PBE+D3 predicts that BaAl₄ (space group I4/mmm) has a volume of 23.2 Å³/atom.
GGA-PBEsol gives PtNi₃Si₄ (space group Cmmm) a formation energy of -0.35 eV/atom.
PET-OMAD-S (machine-learned potential) gives ordered W₀.₂₅Mo₀.₇₅ (space group Cmmm) (-1.5% [010] uniaxial strain) an energy relative to the unstrained cell of 2.831 meV/atom and a uniaxial stress, positive in tension of -3.898 GPa.
Stillinger-Weber (force field) gives ordered Cd₀.₇₅Hg₀.₂₅Te (space group Cm) (-1.5% (010) biaxial strain, out-of-plane dimension fixed) an energy relative to the unstrained cell of 4.828 meV/atom and a mean in-plane stress, positive in tension of -1.554 GPa.
GGA-PBE gives VHfS₄ (space group C2/m) (remark: doubtful: it includes the strain energy of another functional's geometry) a formation energy of -1.22 eV/atom.
GW (G₀W₀@PBE) predicts that perovskite KMgF3 (space group Pm-3m) (+1.5% uniaxial strain along [110]) has a theoretical band gap of 11.29 eV.
GGA-PBEsol predicts that Ta₂NbCo₉ (space group P-3m1) (at 7.5 GPa) has a theoretical band gap of 0.00 eV.
PBE+U predicts that YTlNi2F8 (space group I422) has a lattice constant a of 5.951 Å and a lattice constant c of 10.27 Å.
r²SCAN predicts that MnSe (space group Fm-3m) (keeping the MnS lattice) has a density of states within about 0.2 eV of the Fermi level of 0.363 states/eV per atom, a mean Fermi velocity of 6.934 10⁵ m/s, a spin polarisation near the Fermi level of 4.31 % and a largest spin moment on one atom of 4.143 μB.
GGA-PBEsol predicts that Fe₂CoNi (space group P4/mmm) has a net magnetic moment of 1.92 μB/atom.
GGA-PBEsol gives Ir₅B₄ (space group P6₃/mmc) a volume of 11.0 Å³/atom.
DFT-LDA predicts that NbW (space group Cmmm) has a formation energy of -0.06 eV/atom.
GGA-PBEsol predicts that InCrBr₃ (space group P2₁/c) has a net magnetic moment of 0.80 μB/atom.
GGA-PBE predicts that Ba₂CuTeO₆ (space group I4/mmm) has a largest spin moment on one atom of 0.763 μB.
GGA-PBEsol gives TiTa₂N₃ (space group I4/mmm) a density of 12.31 g/cm³, a mean distance to the nearest neighbour of 2.127 Å, a lattice constant a of 3.064 Å, a lattice constant c of 12.98 Å and a mean distance from the Ta site to its 6 nearest neighbours of 2.168 Å.
HSE06@PBE predicts that a two-dimensional crystal of InS (uniaxial strain of -1.5% in the sheet plane, transverse to the shortest primitive vector) has an ionization energy of 6.89 eV.